Computed values

Within r2SCAN meta-GGA, AgAuIn (space group P4/nmm) is found to have a lightness in the CIE L*a*b* color space of 87, an a* value of 3, a CIE b* of 3 and a chroma in the CIE L*a*b* colour space of 4.
ordered Ta0.25Nb0.75Mo2 (space group Immm, #71) was studied in r2SCAN meta-GGA, where its lightness in the CIE L*a*b* color space equals 80, its a* value equals 2, its CIE b* equals -3 and its chroma in the CIE L*a*b* colour space equals 3.
Within r2SCAN meta-GGA, Pd7AgSb2 (space group I4/mmm, #139) is found to have a lightness in the CIE L*a*b* color space of 80, an a* value of 1, a CIE b* of 4 and a chroma in the CIE L*a*b* colour space of 4.
Within r2SCAN meta-GGA, Hf3Ir2CuAl3 (space group P-62m) is found to have a lightness in the CIE L*a*b* color space of 78, an a* value of 3, a CIE b* of 2 and a chroma in the CIE L*a*b* colour space of 3.
Ni7Sn2GeAs2 (space group I4/mmm, #139) was studied in r2SCAN meta-GGA, where its lightness in the CIE L*a*b* color space equals 84, its a* value equals -2, its CIE b* equals 7 and its chroma in the CIE L*a*b* colour space equals 8.
RhPd3Cu2 (space group P4/mmm) was studied in r2SCAN meta-GGA, where its lightness in the CIE L*a*b* color space equals 86, its a* value equals 0.00, its CIE b* equals 4 and its chroma in the CIE L*a*b* colour space equals 4.
Within r2SCAN meta-GGA, Ti2C (space group Pbcn, #60) is found to have a lightness in the CIE L*a*b* color space of 71, an a* value of 1, a CIE b* of 1 and a chroma in the CIE L*a*b* colour space of 1.
Y3TaB7 (space group Cmcm, #63) was studied in r2SCAN meta-GGA, where its lightness in the CIE L*a*b* color space equals 69, its a* value equals 0.00, its CIE b* equals 3 and its chroma in the CIE L*a*b* colour space equals 3.
Nb4GaB (space group P4/mcc) was studied in r2SCAN meta-GGA, where its lightness in the CIE L*a*b* color space equals 81, its a* value equals 1, its CIE b* equals 2 and its chroma in the CIE L*a*b* colour space equals 2.
DyPdTl (space group P-62m, #189) was studied in r2SCAN meta-GGA, where its lightness in the CIE L*a*b* color space equals 77, its a* value equals -3, its CIE b* equals 6 and its chroma in the CIE L*a*b* colour space equals 7.
Within r2SCAN meta-GGA, Ta6RhAu (space group Pm-3, #200) is found to have a lightness in the CIE L*a*b* color space of 84, an a* value of 0.00, a CIE b* of -2 and a chroma in the CIE L*a*b* colour space of 2.
ordered In0.75Ga0.25 (space group Pmmn, #59) was studied in r2SCAN meta-GGA, where its lightness in the CIE L*a*b* color space equals 94, its a* value equals 0.00, its CIE b* equals -1 and its chroma in the CIE L*a*b* colour space equals 1.
Sr2RhPt3 (space group R-3m, #166) was studied in r2SCAN meta-GGA, where its lightness in the CIE L*a*b* color space equals 83, its a* value equals -2, its CIE b* equals 8 and its chroma in the CIE L*a*b* colour space equals 8.
Within r2SCAN meta-GGA, Sr2Cu4GeSb3 (space group P-4m2, #115) is found to have a lightness in the CIE L*a*b* color space of 67, an a* value of 2, a CIE b* of -6 and a chroma in the CIE L*a*b* colour space of 7.
Tb2PtAl6Si4 (space group R-3m, #166) was studied in r2SCAN meta-GGA, where its lightness in the CIE L*a*b* color space equals 78, its a* value equals 1, its CIE b* equals 7 and its chroma in the CIE L*a*b* colour space equals 7.
Within r2SCAN meta-GGA, TaNiRuRh (space group Pmmm) is found to have a lightness in the CIE L*a*b* color space of 83, an a* value of -2, a CIE b* of 0.00 and a chroma in the CIE L*a*b* colour space of 2.
TiIrZn (space group P-3m1) was studied in r2SCAN meta-GGA, where its lightness in the CIE L*a*b* color space equals 78, its a* value equals 2, its CIE b* equals 5 and its chroma in the CIE L*a*b* colour space equals 6.
Y6NiTe5 (space group C2/m) was studied in r2SCAN+rVV10, where its lightness in the CIE L*a*b* color space equals 58, its a* value equals 1, its CIE b* equals -7 and its chroma in the CIE L*a*b* colour space equals 7.
TiSnS2 (space group P6_3/mmc, #194) was studied in r2SCAN meta-GGA, where its lightness in the CIE L*a*b* color space equals 76, its a* value equals -5, its CIE b* equals 7 and its chroma in the CIE L*a*b* colour space equals 8.
PrNi2Ge2 (space group I4/mmm, #139) was studied in r2SCAN meta-GGA, where its lightness in the CIE L*a*b* color space equals 68, its a* value equals 0.00, its CIE b* equals -2 and its chroma in the CIE L*a*b* colour space equals 2.
Within r2SCAN meta-GGA, DyPtGe (space group Pnma, #62) is found to have a lightness in the CIE L*a*b* color space of 72, an a* value of -1, a CIE b* of 6 and a chroma in the CIE L*a*b* colour space of 6.
Y4GeS3 (space group R-3m, #166) was studied in r2SCAN meta-GGA, where its lightness in the CIE L*a*b* color space equals 64, its a* value equals 3, its CIE b* equals 9 and its chroma in the CIE L*a*b* colour space equals 9.
La2FeCuC (space group P4/mmm) was studied in r2SCAN meta-GGA, where its lightness in the CIE L*a*b* color space equals 76, its a* value equals -3, its CIE b* equals 1 and its chroma in the CIE L*a*b* colour space equals 4.
Within r2SCAN meta-GGA, VRh3 (space group Pmmn) is found to have a lightness in the CIE L*a*b* color space of 88, an a* value of -1, a CIE b* of -1 and a chroma in the CIE L*a*b* colour space of 1.